{"compound": "Sr3NbAs3O", "space_group": "Pnma", "method": "r²SCAN+rVV10", "electron mass (along b) [m_e]": 0.78, "electron mass (along a) [m_e]": 1.0, "electron mass (along c) [m_e]": 1.2}
{"compound": "LaCuSe2", "space_group": "P2_1/c", "method": "r2SCAN meta-GGA", "electron mass (at 26° from the normal to the ab plane) [m_e]": 0.35, "electron mass (along b) [m_e]": 0.40, "electron mass (at 26° from a) [m_e]": 1.5}
{"compound": "FrVS3", "space_group": "P-1", "method": "r²SCAN+rVV10", "electron mass (at 2° from a) [m_e]": 2.4, "electron mass (at 17° from b) [m_e]": 16, "electron mass (at 3° from the normal to the ab plane) [m_e]": 46}
{"compound": "Bi6WO12", "space_group": "R-3", "method": "r2SCAN meta-GGA", "electron mass (in the ab plane) [m_e]": 1.1, "electron mass (along c) [m_e]": 1.2}
{"compound": "TaV(PO4)3", "space_group": "R3c", "method": "r²SCAN+U", "electron mass (in the ab plane) [m_e]": 4.7, "electron mass (along c) [m_e]": 4.1}
{"compound": "Cs4AuI3", "space_group": "Cmmm", "method": "r²SCAN+rVV10", "electron mass (along c) [m_e]": 0.61, "electron mass (along a) [m_e]": 1.3, "electron mass (along b) [m_e]": 2.7}
{"compound": "Pb3Se2S", "space_group": "Immm", "method": "r²SCAN+rVV10", "electron mass (along c) [m_e]": 0.17, "electron mass (along a) [m_e]": 0.17, "electron mass (along b) [m_e]": 0.18}
{"compound": "NaLi3Si6", "space_group": "Pnma", "method": "r2SCAN meta-GGA", "electron mass (along b) [m_e]": 0.61, "electron mass (along c) [m_e]": 0.83, "electron mass (along a) [m_e]": 1.8}
{"compound": "TlCuMnS2", "space_group": "I-4m2", "method": "r2SCAN meta-GGA", "electron mass (in the ab plane) [m_e]": 0.31, "electron mass (along c) [m_e]": 0.82}
{"compound": "InPaSe3", "space_group": "Cmcm", "method": "r²SCAN+rVV10", "electron mass (along a) [m_e]": 6.5, "electron mass (along b) [m_e]": 13, "electron mass (along c) [m_e]": 48}
{"compound": "2H-tantalum disulfide", "method": "r²SCAN+rVV10", "electron mass (in the ab plane) [m_e]": 1.7, "electron mass (along c) [m_e]": 32}
{"compound": "HgC2NH8Br3", "space_group": "P21/m", "method": "r²SCAN+rVV10", "electron mass (along b) [m_e]": 0.82, "electron mass (at 15° from c) [m_e]": 0.99, "electron mass (at 15° from the normal to the bc plane) [m_e]": 1.4}
{"compound": "CaFeAs2O7", "space_group": "P2_1/c", "method": "r²SCAN+U", "electron mass (at 13° from the normal to the bc plane) [m_e]": 0.45, "electron mass (at 13° from c) [m_e]": 0.49, "electron mass (along b) [m_e]": 0.53}
{"compound": "C5H5AgN2O2", "space_group": "P2_1/c", "method": "r²SCAN+rVV10", "electron mass (at 6° from the normal to the ab plane) [m_e]": 2.6, "electron mass (at 6° from a) [m_e]": 3.5, "electron mass (along b) [m_e]": 5.0}
{"compound": "Cs2Gd4Cu4S9", "space_group": "C2/m", "method": "r2SCAN meta-GGA", "electron mass (along b) [m_e]": 0.39, "electron mass (along a) [m_e]": 1.4}
{"compound": "Rb2ZrSe3", "space_group": "Cmcm", "method": "r²SCAN+rVV10", "electron mass (along c) [m_e]": 0.27, "electron mass (along a) [m_e]": 2.8, "electron mass (along b) [m_e]": 7.2}
{"compound": "Na3UPu2S6", "space_group": "C2/m", "method": "r2SCAN meta-GGA", "electron mass (along a) [m_e]": 3.0, "electron mass (along b) [m_e]": 6.8}
{"compound": "Ca2SnSe3", "space_group": "Immm", "method": "r²SCAN+rVV10", "electron mass (along b) [m_e]": 0.063, "electron mass (along a) [m_e]": 1.2, "electron mass (along c) [m_e]": 1.9}
{"compound": "RbBa2PaS5", "space_group": "Immm", "method": "r²SCAN+rVV10", "electron mass (along a) [m_e]": 2.0, "electron mass (along c) [m_e]": 9.4, "electron mass (along b) [m_e]": 14}
{"compound": "boron sulfide", "space_group": "Cc", "method": "r2SCAN meta-GGA", "electron mass (at 10° from the normal to the ab plane) [m_e]": 0.55, "electron mass (along b) [m_e]": 0.73, "electron mass (at 10° from a) [m_e]": 1.0}
{"compound": "MgSn2F6", "space_group": "P2_1/c", "method": "r2SCAN meta-GGA", "electron mass (along b) [m_e]": 0.97, "electron mass (at 8° from a) [m_e]": 1.0, "electron mass (at 8° from the normal to the ab plane) [m_e]": 1.9}
{"compound": "monoclinic lanthanum dititanate", "method": "r2SCAN meta-GGA", "electron mass (along a) [m_e]": 0.99, "electron mass (along b) [m_e]": 3.0, "electron mass (normal to the ab plane) [m_e]": 12}
{"compound": "HfZrRh2Sb2", "space_group": "R3m", "method": "r2SCAN meta-GGA", "electron mass (in the ab plane) [m_e]": 1.4, "electron mass (along c) [m_e]": 1.4}
{"compound": "C7H4BClF3KO", "space_group": "P2_1/c", "method": "r²SCAN+rVV10", "electron mass (along b) [m_e]": 11, "electron mass (along c) [m_e]": 16}
{"compound": "CsRb2TlCl4", "space_group": "P2/m", "method": "r²SCAN+rVV10", "electron mass (along b) [m_e]": 0.51, "electron mass (at 11° from [101]) [m_e]": 0.72, "electron mass (at 12° from [10−1]) [m_e]": 1.4}
{"compound": "AmGe(PO4)2", "space_group": "C2/m", "method": "r2SCAN meta-GGA", "electron mass (along b) [m_e]": 0.42, "electron mass (at 8° from [10−1]) [m_e]": 0.47, "electron mass (at 5° from [101]) [m_e]": 0.59}
{"compound": "Ca2La2MgTi3O12", "space_group": "P1", "method": "r2SCAN meta-GGA", "electron mass (at 16° from b) [m_e]": 0.64, "electron mass (at 16° from the normal to the bc plane) [m_e]": 0.84}
{"compound": "PaTiBr6", "space_group": "C2/m", "method": "r²SCAN+U+rVV10", "electron mass (along [10−1]) [m_e]": 1.6, "electron mass (along b) [m_e]": 50}
{"compound": "Mg2PuN3", "space_group": "Pnma", "method": "r2SCAN meta-GGA", "electron mass (along b) [m_e]": 2.6}
{"compound": "LiTl4F5", "space_group": "I4/m", "method": "r2SCAN meta-GGA", "electron mass (in the ab plane) [m_e]": 0.36, "electron mass (along c) [m_e]": 0.65}
{"compound": "TiV2Se4", "space_group": "Fdd2", "method": "r2SCAN meta-GGA", "electron mass (along a) [m_e]": 1.7, "electron mass (along b) [m_e]": 2.5, "electron mass (along c) [m_e]": 3.5}
{"compound": "K2C6O4Br2·2H2O", "space_group": "P2_1/c", "method": "r²SCAN+rVV10", "electron mass (along a) [m_e]": 9.7}